Simulation summary

When Mg<sub>4</sub>MnSe<sub>5</sub> [C2/m] is calculated with r2SCAN, the distance to the next valence band of its spin is 0.20 eV.
We ran r2SCAN on Ba<sub>4</sub>SmRu<sub>3</sub>O<sub>12</sub> [Cm] and found that its distance to the next valence band of its spin is 0.02 eV.
When Sr<sub>2</sub>YOsO<sub>6</sub> [P2<sub>1</sub>/c] is calculated with r2SCAN, the distance to the next valence band of its spin is 0.18 eV.
When KCdPuCl<sub>6</sub> [P-31c] is calculated with r²SCAN+rVV10, the distance to the next valence band of its spin is 0.00 eV and the distance to the valence top of the other spin is 2.44 eV.
When CoAl<sub>2</sub>S<sub>4</sub> [Fd-3m] is calculated with r2SCAN, the distance to the next valence band of its spin is 0.20 eV.
We ran r²SCAN+U on LiMnHP<sub>2</sub>O<sub>7</sub> [P-1] and found that its distance to the next valence band of its spin is 0.00 eV.
We ran r²SCAN+U on KNaMoF6 [P-31c] and found that its distance to the next valence band of its spin is 0.00 eV.
When Na<sub>3</sub>Y<sub>3</sub>TcO<sub>8</sub> [R-3m] is calculated with r2SCAN, the distance to the next valence band of its spin is 0.09 eV.